Calculated properties

Within r2SCAN+rVV10, ordered In0.5Al0.5F3 (C2/m, no. 12) is found to have a hydrostatic bulk modulus of 39.9 GPa.
Within DFT (r2SCAN), Ba8PtIn2 (C2/m) is found to have a hydrostatic bulk modulus of 11.0 GPa.
Within r2SCAN+rVV10, MgLaSb2 (P4/nmm, no. 129) is found to have a hydrostatic bulk modulus of 54.3 GPa.
Within DFT (r2SCAN), Hf3Cu3S8 (R-3m, no. 166) is found to have a hydrostatic bulk modulus of 87.5 GPa.